First-principles data

formula  symmetry  case  functional  remark  result
the reaction CHCHCCHCHC* → CCHCHC* + C2H2* on Co(0001)  -  -  harmonic transition-state theory on rev-vdW-DF2  this method missed its lab check on barriers  log10 of the forward rate constant in s⁻¹ (200 °C) 4.8; log10 of the forward rate constant in s⁻¹ (300 °C) 6.3; log10 of the forward rate constant in s⁻¹ (400 °C) 7.3; log10 of the backward rate constant in s⁻¹ (300 °C, per site at unit coverages) 3.5
the first intermediate in the aqueous cleavage of the Si-N bond of SiF3-NHSiH3 (a cluster model of silicon nitride) by H2SO4  -  3 further explicit waters, etchant at 1 mol/L, its parts already together, associative path; at this point: adduct  B3LYP-D4/C-PCM  -  Si-N distance (bond to the leaving group) 1.700 Å; Si-O distance (new bond) 1.909 Å; angle between the new bond and the bond to the leaving group 86 degrees
an O vacancy near the interface of amorphous HfO2 on amorphous InGaZnO4  -  1.0 Å into the amorphous InGaZnO4 from interface 1  DFT (r2SCAN)  one site in one model; one charge is only metastable; includes a wider rearrangement of the stack; a lower structure may be missing; the same calculation in HSE06 missed its lab check  transition level above valence band of amorphous InGaZnO4 (+2/+1) 3.45 eV; transition level above valence band of amorphous InGaZnO4 (+2/0) 2.56 eV
otherwise H-covered 4H-SiC(000-1)  -  reaction SiH2(g) + CH3* → CH2(SiH3)* (insertion in a surface bond) at a surface C atom, a neighbouring C bears H, 0.98 nm² cell  rev-vdW-DF2//r2SCAN+rVV10  not checked against measurements  activation barrier (from the adsorbed state) 0.75 eV; reverse barrier 2.48 eV
La–Sc co-doped polar o-phase Hf0.5Zr0.5O2 (Pca2_1) with La on 3.12% and Sc on 3.12% of cation sites, compensated by vacancies on 1.56% of O sites  -  stress-free, one quasi-random Hf15Zr15LaScO63 cell, uniform polarization reversal through the tetragonal structure  r2SCAN+rVV10  the tetragonal structure is distorted  mean travel of the anions relative to the cations 0.529 Å; effective charge of an anion over its travel -1.96 e
quartz (silicon dioxide)  P3_221  point defect Fe_{Si}, net spin 4 μB at charge 0 and 5 μB at charge -1, in a metastable form at charge -1  hybrid DFT (HSE06)  -  transition level above valence band (0/-1) 2.33 eV; transition level below conduction band (0/-1) 5.49 eV
InGaZnO4 (amorphous, low density, 4.75 g/cm³)  -  O atom (bonded to 2 Ga and 1 Zn; 3.48 Å from the defect) at interstitial H (charge -1; as a hydroxyl; nearest metals Zn at 2.3 Å, In at 2.6 Å, In at 2.7 Å, In at 2.8 Å and Ga at 2.9 Å)  HSE06 on r2SCAN geometries  such values missed their lab check; a learned potential made the glass; metals trap two of the electrons, and in HSE06 such forms are almost never as stable as charge +1; includes a lasting rearrangement of the glass; the sign means little, as η is near 1  quadrupole coupling C_Q of ¹⁷O -5.39 MHz
S substituting for Cu at the coincidence interface of Al-terminated θ-CuAl2(001) with two sheets of graphene  -  one solute atom per 1.08 nm², matched at 3:20 surface cells, rotated by 15°, graphene strained by 3.5% and -0.4%  rev-vdW-DF2  the same calculation in r2SCAN missed its lab check; an idealized interface, with no sites tried inside the graphene  Rice-Wang change in the work of separation per solute atom (negative if embrittling) (solute on the CuAl2 fracture surface) -0.23 eV
the reaction SiClF3* → SiF3* + Cl* on Si-terminated tetragonal WSi2(112)  -  -  RPBE//rev-vdW-DF2  the reactant is unbound in this method, so this means little  activation barrier from the adsorbed reactant 0.69 eV
N interstitial in a metal–insulator–metal stack of amorphous Al2O3 with Mo(110) electrodes  -  1.3 Å from the electrode's outer plane at interface 1, 8.9×10¹³ per cm²  LAK  one site in one model; not checked against measurements  formation energy at the electrode's Fermi level (against N2 molecules) -1.45 eV
sinoite (disilicon dinitride oxide)  -  point defect Co_{Si}  r2SCAN with HSE06 band edges  this method missed its lab check  highest stable charge 1 e; lowest stable charge -2 e
ferroelectric lithium tantalate  -  point defect Al_{Ta}  DFT (r2SCAN)  this charge state isn't settled  distance from the Al atom to its nearest neighbour, O (charge -1) 1.89 Å; displacement of the Al atom from the lattice site (charge -1) 0.11 Å; distance from the Al atom to its nearest neighbour, O (charge -2) 1.89 Å; displacement of the Al atom from the lattice site (charge -2) 0.02 Å
an isolated pair of neutral Nb and Te atoms  -  lowest electronic state found, the interaction energy over the bare nuclei's repulsion  scalar-relativistic r2SCAN  not checked against measurements  screening function (2.4 Å apart) -0.000294
amorphous oxide with a metal composition of In:Ga:Zn = 1:3:6  -  O atom (bonded to 1 In, 1 Ga and 1 Zn; 3.71 Å from the defect) at an O vacancy holding one H (charge -1; as H on metal; the missing O was bonded to 2 In, 1 Ga and 1 Zn; nearest metals In at 2.0 Å, Zn at 2.0 Å, Ga at 2.5 Å, In at 2.6 Å and Zn at 3.1 Å)  DFT (r2SCAN)  not checked against measurements; a learned potential made the glass; the structure isn't a minimum in HSE06; metals trap two of the electrons, and in HSE06 such forms are almost never as stable as charge +1; includes a lasting rearrangement of the glass; without the cell's charged background, about 0.2 eV higher per unit of positive charge; with the core hole its sign may differ  initial-state O 1s binding-energy shift (relative to its element's mean in the defect-free film) -0.25 eV; initial-state O 1s binding-energy shift (relative to the same atom without the defect) 0.05 eV
clean (100) surface of silicon with p(2×2) ordering of buckled dimers  -  F atom (in F3S; bonded to S; F-S 1.75 Å; one of 2 alike) of reacted SF6 (split into F3S (on Si) and 3 × F (on Si)), coverage 0.85 per nm²  r2SCAN+rVV10  other products may be lower  height above the adsorbate-free surface's top heavy atom 0.8 Å
CH3C(C)NC on the Al/Co-terminated (110) surface of CoAl  -  -  RPBE//rev-vdW-DF2  the same calculation in rev-vdW-DF2 missed its lab check; the program warned about an electronic state  formation energy (against CH4(g), NH3(g) and H2(g)) 5.90 eV
NH2 adsorbed on bare MgO(100)  -  coverage 0.71 per nm², intact  HSE06-D3//r2SCAN+rVV10  not checked against measurements  adsorption energy (negative if bound) -0.60 eV
germanium-I  -  point defect Mo_{Ge}  r2SCAN with HSE06 band edges  a charge may not be stable; a further charge may be stable; this method missed its lab check  highest stable charge 0.00 e; lowest stable charge -1 e
the gas-phase dissociation TaClBr3 → TaClBr2 + Br  -  -  ωB97M-V//ωB97X-D3(BJ)  not checked against measurements; a ground state's spin is unsure  bond dissociation energy at 0 K 3.70 eV
gas-phase dissociative electron attachment e⁻ + Ir(CO)(CNMe) → Ir(CO) + CNMe⁻ (as loosely held pieces)  -  CNMe: methyl isocyanide  B2GP-PLYP-D3(BJ)//ωB97X-D3(BJ)  not checked against measurements  thermochemical threshold energy at 0 K 2.61 eV
gaseous SeMe(SMe)  -  name: (methanethiolato)(methyl)selenium  binary-encounter-Bethe (BEB) theory on Hartree-Fock orbitals with an ωB97M-V threshold  not checked against measurements  electron-impact ionization rate coefficient (Maxwellian electrons, kT = 2 eV) 6.8e-16 m³/s; electron-impact ionization rate coefficient (Maxwellian electrons, kT = 3 eV) 4.5e-15 m³/s; electron-impact ionization rate coefficient (Maxwellian electrons, kT = 5 eV) 2.4e-14 m³/s; electron-impact ionization rate coefficient (Maxwellian electrons, kT = 10 eV) 1.1e-13 m³/s
the gas-phase reaction LuEt3 → LuEt2 + Et  -  -  PBE0-D3(BJ)  -  Lu-C distance to the leaving ligand in the reactant 2.279 Å; total Wiberg-Mayer bond order to the leaving ligand 0.75; relaxed force constant of the bond that breaks 164 N/m; Bader charge on the leaving ligand in the reactant -0.64 e; electronic dissociation energy to unrelaxed fragments 303 kJ/mol
beta-silicon nitride  -  point defect Ta_{Si}, net spin 0 μB at charge -1 and 1 μB at charge -2  DD-r2SCAN + one-dimensional multiphonon theory with HSE06 coupling  the spin is unsure; other routes probably dominate; such values missed their lab check badly, and real capture can be far faster  direct multiphonon capture cross-section at 300 K (electron capture at charge -1) 6.8e-21 cm²
SiH3SiH2 adsorbed on Ni/Si-terminated NiSi(111)  -  -  r2SCAN+rVV10//rev-vdW-DF2  the same calculation in rev-vdW-DF2 missed its lab check  formation energy (against SiH4(g) and H2(g)) -1.07 eV